{"formula": "Ti4N5", "sg": "I4/m", "case": "(100) surface, 13.2 Å film", "xc": "r2SCAN", "work function [eV]": 3.3}
{"formula": "monoclinic Cs2TaF2Br4 (110) surface", "sg": "#12", "case": "film thickness 18.3 Å", "xc": "r2SCAN+rVV10+SOC", "work function [eV]": 3.5}